With GGA-PBE, we obtain for the (110) surface of Pd2B (I4/mcm) a work function of 4.00 eV.
With GGA-PBE, we obtain for a (001) slab of RbBaNi4As4 (P4/mmm) (no spin) a work function of 1.14 eV.
With r²SCAN, we obtain for a (100) slab of CsNaPd4Ge4 (Pmc2_1) a work function of 1.12 eV.
With r²SCAN+rVV10, we obtain for a (101) slab of GeNbS (P4/nmm) a work function of 4.97 eV.
With r²SCAN, we obtain for a (102) slab of Ba2PtAg (P2_1/m) a work function of 2.50 eV.
Calculations on a (201) slab of Pt3Cd (Cmmm) with GGA-PBE yield a work function of 4.98 eV.
With GGA-PBE, we obtain for a (110) slab of YRu (Pm-3m) a work function of 3.73 eV.
Calculations on a (100) slab of U2W3Si4 (P2_1/c) with r²SCAN yield a work function of 3.78 eV.
With r²SCAN+rVV10, we obtain for a (110) slab of half-Heusler ThPtSn a work function of 3.62 eV.
Calculations on a (112) slab of LaNi2Be2 (I4/mmm) (no spin) with r²SCAN yield a work function of 3.16 eV.
Calculations on a (001) slab of ThGeSe (P4/nmm) with r²SCAN+rVV10 yield a work function of 4.20 eV.
Calculations on a (201) slab of La4NiN (C2/m) (no spin) with r²SCAN yield a work function of 2.65 eV.